Calculated properties

* reaction TaCl3* → TaCl2* + Cl* on ε-TaN(10-11): non-spin-polarized r²SCAN+rVV10//rev-vdW-DF2 in VASP (remark: the same calculation in rev-vdW-DF2 missed its lab check; these minima needn't be the lowest) Ea,fwd (from the adjacent pre-TS minimum) 0.100 eV, intrinsic reverse barrier from the local minimum adjoining the transition state on the product side 0.652 eV
* reaction AlH2(Me-amd)* → AlH(Me-amd)* + H* on Ir(111), Me-amd: N,N'-dimethylacetamidinate: non-spin-polarized r²SCAN+rVV10//rev-vdW-DF2 in VASP (remark: the same calculation in rev-vdW-DF2 missed its lab check; these minima needn't be the lowest) Ea,fwd (from the adjacent pre-TS minimum) 0.133 eV, intrinsic reverse barrier from the local minimum adjoining the transition state on the product side 0.001 eV
* *CH2CH + *O → *C2H2 + *OH on Ru(10-15): non-spin-polarized r²SCAN+rVV10//rev-vdW-DF2 in VASP (remark: the same calculation in rev-vdW-DF2 missed its lab check; these minima needn't be the lowest) Ea,fwd (from the adjacent pre-TS minimum) 0.734 eV, intrinsic reverse barrier from the local minimum adjoining the transition state on the product side 0.329 eV
* reaction SiH3I* → SiH3* + I* on CsCl-type RuSi(110): non-spin-polarized r²SCAN+rVV10//rev-vdW-DF2 in VASP (remark: the same calculation in rev-vdW-DF2 missed its lab check; these minima needn't be the lowest) Ea,fwd (from the adjacent pre-TS minimum) 0.129 eV, intrinsic reverse barrier from the local minimum adjoining the transition state on the product side 0.385 eV
* elementary step Al(C2H5)Cl2* → Al(C2H5)Cl* + Cl* on the RuAl(100) surface: non-spin-polarized r²SCAN+rVV10//rev-vdW-DF2 (remark: the same calculation in rev-vdW-DF2 missed its lab check; these minima needn't be the lowest) Ea,fwd (from the adjacent pre-TS minimum) 0.649 eV, intrinsic reverse barrier from the local minimum adjoining the transition state on the product side 0.051 eV
* reaction Al(acac)Cl* → AlCl* + acac* on IrAl(110), acac: acetylacetonate: non-spin-polarized r²SCAN+rVV10//rev-vdW-DF2 in VASP (remark: the same calculation in rev-vdW-DF2 missed its lab check; these minima needn't be the lowest) Ea,fwd (from the adjacent pre-TS minimum) 0.781 eV, intrinsic reverse barrier from the local minimum adjoining the transition state on the product side 0.100 eV
* dissociation step *CCHCCHO → *CCHO + *CHC on the (321) facet of Mo: non-spin-polarized r²SCAN+rVV10//rev-vdW-DF2 (remark: the same calculation in rev-vdW-DF2 missed its lab check; these minima needn't be the lowest) Ea,fwd (from the adjacent pre-TS minimum) 0.088 eV, intrinsic reverse barrier from the local minimum adjoining the transition state on the product side 0.892 eV
* the reaction CH3* → CH2* + H* on tetragonal WSi2(112): non-spin-polarized r²SCAN+rVV10//rev-vdW-DF2 (remark: the same calculation in rev-vdW-DF2 missed its lab check; these minima needn't be the lowest) Ea,fwd (from the adjacent pre-TS minimum) 1.528 eV, intrinsic reverse barrier from the local minimum adjoining the transition state on the product side 0.158 eV
* the reaction C2H2* → 2 CH* on TaSi2(10-12): non-spin-polarized r²SCAN+rVV10//rev-vdW-DF2 (remark: the same calculation in rev-vdW-DF2 missed its lab check; these minima needn't be the lowest) Ea,fwd (from the adjacent pre-TS minimum) 0.716 eV, intrinsic reverse barrier from the local minimum adjoining the transition state on the product side 1.139 eV
* the reaction CNH2* → NH2* + C* on hexagonal MoSi2(10-11): non-spin-polarized r²SCAN+rVV10//rev-vdW-DF2 (remark: the same calculation in rev-vdW-DF2 missed its lab check; these minima needn't be the lowest) Ea,fwd (from the adjacent pre-TS minimum) 1.326 eV, intrinsic reverse barrier from the local minimum adjoining the transition state on the product side 1.199 eV
* elementary step Al(CH3)ClI* → AlClI* + CH3* on the (111) surface of Al3Sc: non-spin-polarized r²SCAN+rVV10//rev-vdW-DF2 (remark: the same calculation in rev-vdW-DF2 missed its lab check; these minima needn't be the lowest) Ea,fwd (from the adjacent pre-TS minimum) 0.726 eV, intrinsic reverse barrier from the local minimum adjoining the transition state on the product side 0.582 eV
* reaction SiH3OC(CH3)(CHC(CH3)(O))* → SiH2OC(CH3)(CHC(CH3)(O))* + H* on NiSi(111): non-spin-polarized r²SCAN+rVV10//rev-vdW-DF2 (remark: the same calculation in rev-vdW-DF2 missed its lab check; these minima needn't be the lowest) Ea,fwd (from the adjacent pre-TS minimum) 0.165 eV, intrinsic reverse barrier from the local minimum adjoining the transition state on the product side 0.015 eV
* elementary step CH3O* → CH3* + O* on the NiSi2(111) surface: non-spin-polarized r²SCAN+rVV10//rev-vdW-DF2 (remark: the same calculation in rev-vdW-DF2 missed its lab check; these minima needn't be the lowest) Ea,fwd (from the adjacent pre-TS minimum) 2.483 eV, intrinsic reverse barrier from the local minimum adjoining the transition state on the product side 2.272 eV
* the reaction Ti(N(CH3)2)* → Ti(CH3NCH2)* + H* on TiSi(210): non-spin-polarized r²SCAN+rVV10//rev-vdW-DF2 (remark: the same calculation in rev-vdW-DF2 missed its lab check; these minima needn't be the lowest) Ea,fwd (from the adjacent pre-TS minimum) 0.758 eV, intrinsic reverse barrier from the local minimum adjoining the transition state on the product side 0.781 eV
* the reaction AlCpI* → Al(Cp)* + I* on RhAl(110): non-spin-polarized r²SCAN+rVV10//rev-vdW-DF2 (remark: the same calculation in rev-vdW-DF2 missed its lab check; these minima needn't be the lowest) Ea,fwd (from the adjacent pre-TS minimum) 0.116 eV, intrinsic reverse barrier from the local minimum adjoining the transition state on the product side 1.205 eV
* elementary step CH2CO* → CH2* + CO* on the (111) surface of CoSi2: non-spin-polarized r²SCAN+rVV10//rev-vdW-DF2 (remark: the same calculation in rev-vdW-DF2 missed its lab check; these minima needn't be the lowest) Ea,fwd (from the adjacent pre-TS minimum) 0.480 eV, intrinsic reverse barrier from the local minimum adjoining the transition state on the product side 1.257 eV